Formula & Case & Theory & Remark & Result \\
\hline
MeOH adsorbed on α-cristobalite SiO2(101) with 4.9 Si-CH3 per nm² & associative (non-dissociative) adsorption at 0.61 nm⁻² & r2SCAN+rVV10 & not checked against measurements & adsorption energy, defined as E(adsorbate/surface) − E(surface) − E(free adsorbate) -0.40 eV \\
hexafluoroacetylacetone (enol) adsorbed on hydroxylated bixbyite Y2O3(111), with 3.1 bridging OH per nm² & associative (non-dissociative) adsorption at 0.52 nm⁻² & rev-vdW-DF2//r2SCAN+rVV10 & not checked against measurements; at best metastable, as a reacted form is lower in r2SCAN+rVV10 & adsorption energy, defined as E(adsorbate/surface) − E(surface) − E(free adsorbate) -2.11 eV \\
ZnEt2 adsorbed on amorphous Al2O3 with 7.2 OH per nm² & associative (non-dissociative) adsorption at 0.45 nm⁻² & ωB97M-V//r2SCAN+rVV10 & not checked against measurements; one small patch, and a learned potential made the glass; the surface is metastable, as it has a lower form; at best metastable, as a reacted form is lower in r2SCAN+rVV10 & adsorption energy, defined as E(adsorbate/surface) − E(surface) − E(free adsorbate) -1.12 eV \\
Me3SiNMe2/Ti(0001) (clean surface) & associative (non-dissociative) adsorption at 0.84 nm⁻² & rev-vdW-DF2 & the same calculation in r2SCAN+rVV10 missed its lab check; the program warned about an electronic state; at best metastable, as a reacted form is lower in r2SCAN+rVV10 & adsorption energy, defined as E(adsorbate/surface) − E(surface) − E(free adsorbate) -1.16 eV \\
CH3Cl on Al-terminated Al3Ta(110) & - & RPBE//rev-vdW-DF2 & the same calculation in rev-vdW-DF2 missed its lab check & energy of adsorption (negative = exothermic) 0.02 eV; energy of formation from CH4(g), HCl(g) and H2(g) 0.96 eV \\
CH3CH2I/Ru(0001) with 1.9 EtCp nm⁻² preadsorbed & 1.59 nm² surface supercell & optB88-vdW//rev-vdW-DF2 & the same calculation in rev-vdW-DF2 missed its lab check on clean surfaces & energy of adsorption (negative = exothermic) -1.28 eV \\
HNMe2 adsorbed on amorphous HfO2 with 6.7 F per nm² & associative (non-dissociative) adsorption at 0.84 nm⁻² & ωB97M-V//r2SCAN+rVV10 & not checked against measurements; one small patch, and a learned potential made the glass; the surface is metastable, as it has a lower form; a bond of the surface opens & adsorption energy, defined as E(adsorbate/surface) − E(surface) − E(free adsorbate) -1.77 eV \\
OH adsorbate on a clean wurtzite ZnO(10-10) slab & associative (non-dissociative) adsorption at 0.75 nm⁻² & RPBE-D3//r2SCAN+rVV10 & not checked against measurements; a self-trapped state could be lower; the gap nearly closes, so it's sensitive to the cell and method & adsorption energy, defined as E(adsorbate/surface) − E(surface) − E(free adsorbate) -1.96 eV \\